Simulation summary

Formula & Symmetry & System & Functional & Remark & Result \\
\hline
bare Ge(100) showing the p(2×2) buckled-dimer structure & - & reaction InMe2* → InMe* + Me* (further dissociation; following InMe3 → InMe2* + Me*; the grafted In is bonded to two Ge of the surface), 1.28 nm² surface cell & HSE06-D3(BJ)//r2SCAN+rVV10 & not checked against measurements & barrier height 0.34 eV; barrier for the reverse reaction 1.06 eV \\
LiRh3 & Imm2 & averaged over orientations, single crystal with fully diffuse surfaces & PBEsol + a Boltzmann size-effect model & not checked against measurements; its bulk resistivity comes from a calculation that missed its lab check & line resistivity at 295 K (5 nm CD, aspect ratio 1) 27.7 μΩ·cm; line resistivity at 295 K (10 nm CD, aspect ratio 1) 20.0 μΩ·cm; line resistivity at 295 K (20 nm CD, aspect ratio 1) 16.2 μΩ·cm; line resistivity at 295 K (50 nm CD, aspect ratio 1) 14.1 μΩ·cm \\
amorphous 3:1:1 indium-gallium-zinc oxide & - & O atom (neighbours Ga at 1.90 Å (which has 5 O), In at 2.17 Å (6 O), In at 2.23 Å (4 O), In at 2.41 Å (5 O); 2.73 Å from the defect) at interstitial H (charge -1; as H on metal; nearest metals Zn at 1.7 Å, In at 1.8 Å, Zn at 2.8 Å, Ga at 3.1 Å and In at 3.2 Å) & HSE06 on r2SCAN geometries & such values missed their lab check; a learned potential made the glass; usually not the lowest form at this charge & ¹⁷O quadrupole coupling constant (C_Q) 3.15 MHz; quadrupole asymmetry parameter η 0.77 \\
ZnO (wurtzite), Ca content 25% of cation sites & - & (0001) film, in-plane biaxial strain +2%, a single quasi-random Zn36Ca12O48 configuration & r2SCAN & not checked against measurements & piezoelectrically stiffened longitudinal sound velocity along the c axis 5.82 km s⁻¹ \\
the reaction Ru(C6H6)(chd)* → Ru(cyclo[CCHCHCHCHCH])(chd)* + H* on Al-terminated RuAl(100) precovered with 6.2 CH3 per nm² & - & 1.61 nm² cell, chd: 1,3-cyclohexadiene & RPBE//rev-vdW-DF2 & the barrier may be too high, as the path starts above the reactants' lowest state; it binds differently on the clean surface & TS energy shift, covered minus clean surface, gas-referenced 2.73 eV \\
alpha-molybdenum(VI) oxide & - & Au replacing Mo & HSE06 & - & distance between Au and its nearest neighbor O in the -4 charge state 2.03 Å; gold displacement from the lattice site in the -4 charge state 0.09 Å; distance between Au and its nearest neighbor O in the -5 charge state 2.02 Å; gold displacement from the lattice site in the -5 charge state 1.03 Å \\
second transition state in the aqueous cleavage of the Si-O bond of Si(OH)3-OH by water (helped by ethylenediamine) & - & 3 further explicit waters, etchant at 1 mol/L, associative path; at this point: Si-O breaks and 2 H transfers & B3LYP-D4/C-PCM & - & distance between the central Si and the leaving O 2.178 Å; abs(ν_imag) 784 cm^-1 \\
bare rutile TiO2(110) & - & C atom (in C2H5Zn; bonded to 3 H and C) of the adsorbed product of the step ZnEt2 → ZnEt* + Et*, coverage 0.87 per nm² & r2SCAN ΔSCF on r2SCAN+rVV10 geometries & not checked against measurements; the product may have lower forms & core-level C 1s binding-energy shift relative to C bonded to 3 H and C in gaseous ZnEt2 -0.26 eV; initial-state part of the C 1s shift (relative to C bonded to 3 H and C in gaseous ZnEt2) 1.16 eV; C 1s CLS, final-state part, vs. C bonded to 3 H and C in ZnEt2(g) -1.42 eV \\
aluminum nitride & #186 & carbon on the aluminum sublattice at a threading mixed dislocation with b = 1/3⟨11-23⟩, b = (1/3)⟨11-23⟩, u = [0001], gliding on (1-100), lowest-energy core of those found, linear defect density 1/(10.0 Å) & HSE06 on r2SCAN geometries & not checked against measurements & equilibrium charge state q at the dislocation core for E_F = E_VBM + E_g/2 1 e; most stable charge state in the bulk with the Fermi level at mid-gap 1 e; Fermi level above the bulk VBM at which the defect at the core changes between charge states +1 and -1 3.60 eV; charge transition level ε(+1/0) in the bulk, relative to the VBM 3.95 eV; charge transition level ε(0/-1) in the bulk, relative to the VBM 3.99 eV \\
non-crystalline InGaZnO4 bearing 6.9 surface OH groups per nm² & - & reaction OH* + aniline → NHPh* + H2O (surface group's replacement), 1.16 nm² supercell & rev-vdW-DF2//r2SCAN+rVV10 & not checked against measurements; a higher saddle may lie on the way; one patch of a glass that a learned potential made; the barrier may be largely the molecule's release from another site & activation energy from the adsorbed state 0.57 eV; ΔE_TS (vs. separated reactants) -0.47 eV; reverse barrier from the adsorbed products 0.13 eV \\
product complex in the TaCl4 + GeH3Cl abstraction channel of the gas-phase TaCl5 + GeH3 reaction & - & S = 1/2 & ωB97X-D3(BJ) & - & entropy minus the summed entropies of the isolated reactants, all at 1 bar and 298 K -127.7 J/(mol K); Hirshfeld charge of the first reactant fragment -0.25 e; net spin population on the first reactant fragment 0.99 \\
P21/c Hf0.5Zr0.5O2 with 3.12% of the cations replaced by Ge and 3.12% by Ce & - & zero external stress, random alloy modelled by one Hf15Zr15GeCeO64 SQS & LDA & not checked against measurements & orientationally averaged ε_∞ 5.20 \\
(0001)-oriented β-Si3N4 with 6.0 NH2 and 6.0 NH surface species per nm² & - & band of the rock of NH2 bonded to Hf and N (mixed with the twist of NH2 bonded to Hf and N; one mode per cell) at the reacting site after the step N-HfCl3* + N2H4 → N-HfCl2(NHNH2)* + HCl (earlier: HfCl4 binds at N-H and loses Cl as HCl), cell area 1.5 nm² & rev-vdW-DF2 & not checked against measurements; the product may have lower forms; less sure, as it couples to atoms that were held & surface-normal component of the infrared intensity per cell 0.2 km/mol \\
α-aluminum oxide & - & Be replacing Al, charge +1, spin 1, about C1 symmetry, nucleus: O with 3 Al at 1.89 to 1.98 Å, with the most spin, mean of 2 alike & DD-PBE0 on HSE06 geometries & - & isotropic ¹⁷O hyperfine constant A_iso -29.4 MHz; ¹⁷O anisotropic hfi parameter (A∥ − a)/2 -62.8 MHz; nuclear quadrupole coupling constant of ¹⁷O -13.4 MHz; atomic spin population (Voronoi partitioning) 0.818 electrons \\
hafnium diboride & #191 & Sn interstitial migration & PBEsol on r2SCAN geometries & not checked against measurements & E_m in the (001) plane 3.43 eV; E_m (3D), upper bound 6.11 eV; true interstitial energy above the ground-state configuration on a host lattice site 5.17 eV; E_m for the direct interstitial mechanism, solute never residing on a host site 0.94 eV \\
B replacing one Si atom near the interface of the Si3N4/Si(001) stack after H addition & - & at a depth of 3.8 Å in the Si from interface 1 & HISS & one site in one model; not checked against measurements & passivation reaction energy referenced to molecular H2 (E_F at Si mid-gap, negative = exothermic) -0.17 eV \\
clean InP(110) slab & - & etch step *InF + HF(g) → *InF-F + H (on 1 P), where F is shared with In (HF splitting its H-F bond; once the site has reacted with 1 HF), 1.47 nm² surface cell & r2SCAN+rVV10 & not checked against measurements & binding energy of the reactant on the surface before reaction (negative if bound) -1.22 eV; energy change from the separated reactants to the product -0.83 eV \\
the reaction SiH3N(CH3)2* → N(CH3)2* + SiH3* on Ni/Si-terminated NiSi(111) precovered with 0.6 iPr-dad per nm² & - & 1.54 nm² cell, iPr-dad: 1,4-diisopropyl-1,4-diazabutadiene & RPBE//rev-vdW-DF2 & an adsorbed state may be short-lived; the top lies below the separated reactants or products & activation energy from the adsorbed reactant -0.02 eV \\
gas-phase abstraction from SiHCl3 by GeH3 to form SiHCl2 and GeH3Cl & - & - & ωB97X-D3(BJ) & - & ΔS‡(298 K, 1 bar) relative to separated reactants on the doublet surface -116.2 J/(mol K); zero-point energy of the doublet transition state relative to the separated reactants 1.4 kJ/mol \\
TS of the ligand exchange WH(O)2Cl(g) + SiH4(g) → WH2(O)2(g) + SiH3Cl(g) & - & on the singlet potential energy surface & ωB97X-D3(BJ) & - & distance between the W and Cl atoms of the bond being broken 2.51 Å; Mayer bond index of the breaking W···Cl bond 0.54; distance between the Si and H atoms of the bond being broken 1.70 Å; Mayer bond index of the breaking Si···H bond 0.45; r_W–H (forming bond) 1.81 Å; forming-bond W-H Mayer BO 0.46 \\
interstitial H in amorphous In-Sb oxide (In:Sb = 5:1) & - & - & HISS & a learned potential made the glass; not checked against measurements; in r2SCAN it would probably ionise first at some sites & lowest single-hop barrier, standard deviation over sites (q = -1, H moves among the metals) 0.17 eV \\
amorphous Ga2O3 & - & Ga atom (bonded to 4 O; 3.59 Å from the defect) at an O vacancy holding one H (charge +1; as H on metal; the missing O was bonded to 3 Ga; nearest metals Ga at 1.8 Å, Ga at 2.2 Å, Ga at 2.3 Å, Ga at 3.1 Å and Ga at 3.6 Å) & LAK on r2SCAN geometries & such values missed their lab check; a learned potential made the glass & ⁷¹Ga quadrupolar coupling constant C_Q 19.1 MHz \\
amorphous In-Ga oxide (In:Ga = 1:5) & - & O atom (bonded to 3 Ga; 3.56 Å from the defect) at interstitial H (charge +1; as a hydroxyl; nearest metals Ga at 2.3 Å, Ga at 2.5 Å, Ga at 2.6 Å, Ga at 3.0 Å and Ga at 3.2 Å) & LAK on r2SCAN geometries & such values missed their lab check; a learned potential made the glass & ¹⁷O quadrupole coupling constant (C_Q) 5.26 MHz \\
F-terminated m-HfO2(-111) (18.3 F nm⁻²) & - & surface F atom (bonded to 2 Hf; level with the adsorbate-free surface's top heavy atom; one of 2 alike) beside intact adsorbed HfCp(NMe2)3, θ = 0.76 nm⁻² & PBEsol ΔSCF on r2SCAN+rVV10 geometries & its lab check passed, but had no case like this; the surface is metastable, as it has a lower form; a bond of the surface opens & F 1s binding energy (referenced to the vacuum level of the adsorbate-free surface, calibrated to one measured line) 692.87 eV \\